Relaxed structures from a DFT study of tricarbonyl(2,3-dimethylbutadiene)ruthenium adsorbed on hydroxylated monoclinic ZrO2(-111), with 4.5 bridging OH per nm²

They can include metastable forms and reference structures, such as a clean host or a free molecule. Learned potentials proposed many of the starting structures, and made any amorphous part.

A slab (C9H22O81RuZr36), relaxed in r2SCAN+rVV10 with the first 45 atoms held:
149
Lattice="11.9703 0 0 -4.9808 11.1149 0 0 0 31" pbc="T T F"
H 0.136 2.003 5.001
H 6.455 5.707 5.001
H 0.808 9.414 5
H 7.439 2.711 5.131
H 1.79 6.416 5.131
H -3.862 10.115 5.135
O -0.314 2.757 5.399
O 6.005 6.461 5.4
O 0.357 10.167 5.4
O 7.946 3.331 5.665
O 2.297 7.037 5.664
O -3.355 10.739 5.665
O 10.665 0.424 6.316
O 5.014 4.129 6.315
O -0.636 7.834 6.316
O 4.149 0.677 6.63
O 8.146 0.699 6.563
Zr 9.684 2.355 6.648
O -1.501 4.382 6.631
O 2.496 4.404 6.561
Zr 4.033 6.059 6.648
O -3.155 8.109 6.562
O 4.819 8.087 6.63
Zr -1.617 9.764 6.647
Zr 3.741 2.632 7.046
Zr -1.91 6.337 7.046
Zr 4.411 10.042 7.046
Zr 6.226 0.108 7.101
Zr 0.575 3.813 7.1
Zr 6.894 7.518 7.101
O 1.75 2.014 7.175
O 8.07 5.719 7.178
O 2.42 9.424 7.178
Zr 0.501 0.4 7.405
Zr 6.821 4.106 7.405
Zr 1.17 7.811 7.405
O 5.89 2.14 7.743
O 0.24 5.845 7.743
O 6.559 9.55 7.743
O -0.659 2.231 8.026
O 5.661 5.936 8.027
O 0.011 9.641 8.027
O 8.57 3.07 8.241
O 2.919 6.775 8.241
O -2.731 10.48 8.24
O 3.798 3.014 8.989
O -1.854 6.716 8.993
O 4.468 10.423 8.988
O 6.684 0.197 9.316
O 1.035 3.902 9.32
O 7.36 7.606 9.32
O 0.242 0.312 9.546
O 6.562 4.021 9.546
O 0.91 7.726 9.546
Zr 5.56 2.031 9.847
Zr 6.234 9.438 9.846
Zr -0.095 5.74 9.853
O 4.244 0.464 10.011
O -1.405 4.169 10.016
O 4.917 7.875 10.003
Zr -0.282 2.339 10.164
Zr 6.04 6.046 10.17
Zr 0.386 9.751 10.168
Zr 8.618 3.555 10.261
Zr 2.971 7.268 10.255
Zr -2.681 10.963 10.261
O 9.741 1.726 10.416
O 4.094 5.433 10.42
O -1.559 9.135 10.418
Zr 8.425 0.16 10.582
Zr 2.779 3.862 10.584
Zr -2.869 7.565 10.6
O 1.778 1.873 10.88
O 8.101 5.577 10.888
O 2.443 9.291 10.879
O 7.299 1.993 11.108
O 1.659 5.703 11.107
O -3.999 9.4 11.12
O 4.538 2.877 11.45
O 5.212 10.292 11.443
O -1.106 6.592 11.461
O -0.233 2.816 12.188
O 6.106 6.559 12.187
O 0.445 10.251 12.194
O 8.99 3.653 12.394
O 3.344 7.387 12.383
O -2.316 11.067 12.393
O 8.097 0.052 12.688
O 2.441 3.746 12.69
O -3.206 7.452 12.709
Zr 1.526 1.776 13.017
Zr 7.846 5.481 13.024
Zr 2.192 9.195 13.02
O 6.576 3.887 13.242
O 0.268 0.179 13.28
Zr 7.75 2.083 13.328
Zr 2.118 5.793 13.291
O 0.942 7.587 13.261
Zr -3.534 9.494 13.33
Zr 4.588 3.266 13.392
Zr -1.045 6.963 13.421
Zr 5.267 10.673 13.382
O 4.19 5.245 13.728
O 9.835 1.516 13.823
Zr -1.352 3.537 13.764
O 0.2 5.162 13.799
Zr 4.971 7.254 13.772
O -1.463 8.935 13.78
Zr -0.684 10.949 13.785
O 5.837 1.496 13.876
O 6.51 8.903 13.874
O 3.317 1.748 14.105
O -2.326 5.449 14.123
O 3.989 9.178 14.119
O 0.39 2.576 14.768
O 6.704 6.263 14.765
O 1.061 9.976 14.764
O 8.589 3.132 15.03
O 3.011 6.838 15.021
O -2.646 10.544 15.042
H 0.882 3.259 15.242
H 7.212 6.907 15.27
H 1.571 10.611 15.279
H 1.885 0.193 15.421
H 8.11 3.88 15.403
H 2.566 7.597 15.414
O -0.335 6.881 16.044
O 3.545 3.966 16.296
C 0.291 6.16 16.692
C 2.666 4.458 16.846
H 10.667 2.736 16.854
H 0.464 1.684 17.011
H 9.83 4.23 17.294
C 10.362 3.364 17.69
H 2.04 1.583 17.812
C 0.973 1.742 17.972
Ru 1.233 5.089 17.956
H 9.642 2.789 18.281
H 0.614 0.92 18.6
C -0.467 3.793 18.557
C 0.738 3.041 18.685
C 2.163 6.544 18.778
H -1.362 5.679 19.074
C -0.513 5.037 19.284
O 2.713 7.395 19.309
H 2.73 3.134 19.488
C 1.76 3.62 19.513
H -0.178 5.077 20.313
H 1.506 4.047 20.475
